Simulation summary

When CrBa16Ge16Si15 (R3, No. 146) is calculated with HSE06, the theoretical energy gap is 0.00 eV.

We ran HSE06 on K2MoS4 (Pnma) and found that its theoretical energy gap is 2.17 eV.